Simulation summary

MgHgZn₂Te₄ (space group P3m1) was studied in HSE06, where its computed bandgap equals 1.30 eV.

Within PBEsol+DMFT, Fe₄Pt₂Ni (space group I4mm) is found to have a computed bandgap of 0.00 eV.

Within HSE06, the SrFeN₂ (110) surface (space group P2₁/c) (8.8 Å slab) is found to have a computed bandgap of 0.00 eV.

Within HSE06, BeZn₂Hg₂Te₅ (space group P1) is found to have a computed bandgap of 1.56 eV.

the HfV₃In₂C₂ (11-20) surface (space group P3m1) (4.6 Å slab) was studied in HSE06, where its computed bandgap equals 0.00 eV.

MgIr₂In (space group Fm-3m) was studied in HISS, where its computed bandgap equals 0.00 eV.

Experimentally, bulk CdSe (hexagonal (α)) has a band gap of 1.7 eV (direct). Within HSE06, the cadmium(II) selenide (100) surface (space group Pmmn) (8.6 Å slab) is found to have a computed bandgap of 2.24 eV.

Within r2SCAN+SOC, the Mg₃Y₃Pt₂Al (10-10) surface (space group P-62m) (19.3 Å slab) is found to have a computed bandgap of 0.00 eV.

The (110) surface of TaNb2Mo3 (space group P4/mmm) (9.0 Å film) was studied in HSE06, where its computed bandgap equals 0.00 eV.

Within PBEsol+DMFT, V₃S₂ (space group I4/mmm) is found to have a computed bandgap of 0.00 eV.

Mn2CoZn (space group F-43m) was studied in PBEsol+SOC (remark: doubtful), where its computed bandgap equals 0.00 eV.

The (10-10) surface of Rb2LiRhBr6 (space group P-3m1) (6.3 Å film) was studied in HSE06, where its computed bandgap equals 3.11 eV.

The (110) surface of SrCa3Ge2 (space group Pmc21) (8.5 Å film) was studied in HSE06, where its computed bandgap equals 0.42 eV.

Within HSE06, the (100) surface of YAl3O6 (space group C2/c) (9.6 Å film) is found to have a computed bandgap of 4.03 eV.

Within HSE06, the (110) surface of ZnPo (space group F-43m) (15.5 Å film) is found to have a computed bandgap of 1.12 eV.

Within PBEsol, a (100) film of YMnSiN (about 7 Å thick (on the ordered crystal's own axes), with Ni for the outermost Mn) is found to have a computed bandgap of 0.00 eV.